We ran r2SCAN ΔSCF on r2SCAN+rVV10 geometries on a surface Ga atom (bonded to 4 O, and to F of the adsorbate; 1.1 Å below the adsorbate-free surface's top heavy atom) beside the adsorbed product of the step O-H* + WF6 → O-WF5* + HF on am-InGaZnO4 with a surface OH concentration of 6.9 per nm² (surface coverage 0.86 nm⁻²) (remark: its lab check passed, but had no case like this; one small patch, and a learned potential made the glass; the surface is metastable, as it has a lower form; its calibration, in a metal, may not carry over; the product may have lower forms) and found that its Ga 2p3/2 core-level binding energy (CLBE, from the surface's pre-adsorption vacuum level, aligned to one measured peak) is 1122.46 eV.